Computed values

Crystal, Symmetry, System, Method, Remark, Result
HfGaS, #129, -, r2SCAN-L, doubtful: it includes the strain energy of another functional's geometry, formation energy per atom -1.10 eV atom⁻¹
In3SbP2As2, #38, -, HSE06, -, minimum optical phonon frequency ω_min at the Γ point (imaginary modes negative) 30.69 cm-1
InGa5ScSb7, #160, -, SG4, -, formation energy per atom -0.07 eV atom⁻¹
Mo3Cu, #10, -, WC, -, density of states within about 0.2 eV of the Fermi energy 0.773 states/eV per atom; average Fermi velocity 4.029 10⁵ m/s
CaAl2Se4, I-4, -, PET-OMat-S (machine-learned potential), -, average volume per atom 27.9 Å^3/atom
ZnGa2SiAs4, #121, (100) in-plane biaxial strain of -2%, PET-OMAD-S (machine-learned potential), -, average volume per atom 21.6 Å^3/atom
TiFeNiAl, F-43m, -, PET-OMat-S (machine-learned potential), -, formation energy per atom -0.52 eV atom⁻¹
Ba2P, I41/amd, -, MACE-MPA-0 (machine-learned potential), -, average volume per atom 47.5 Å^3/atom
Cs3K2AgSb2, R-3m, "-4.5% biaxial strain in the (0001) plane, other dimensions held", OFR2, -, calculated minimum direct band gap 1.641 eV
Ca3MnC4, #12, -, r2SCAN, -, density ρ 2.929 g/cm3; average distance from each atom to its closest neighbor 1.859 Å; cell parameter a 15.10 Å; length of lattice vector b 3.650 Å; cell length c 4.784 Å; β (conventional cell) 106.3 °
InAlP2, I-42d, -3% biaxial strain in the (001) plane, LDA, without LO-TO splitting, highest optical phonon frequency at Γ 467 cm-1
chalcopyrite-type zinc tin phosphide, -, uniaxial strain ε = -0.8% along [001], r2SCAN, -, minimum optical phonon frequency ω_min at the Γ point (imaginary modes negative) 86.00 cm-1
LaCoH6, R-3m, -1% biaxial strain in the (0001) plane, LDA, -, static dielectric constant ε0 27.4
Nb2Ge3, I4/mmm, -, r2SCAN, -, intrinsic resistivity at 300 K 47.2 micro-ohm cm
Cd2Si2PSbAs2, C2, -, HSE06, -, calculated minimum direct band gap 1.282 eV
NbGaF6, P312, +0.8% biaxial strain in the (0001) plane, PBEsol, -, density ρ 3.058 g/cm3; average distance from each atom to its closest neighbor 1.992 Å; shortest F–neighbor distance in the first coordination shell 1.906 Å; maximum distance from F to its first-shell neighbors 1.906 Å; strain perpendicular to the (0001) plane -0.757 %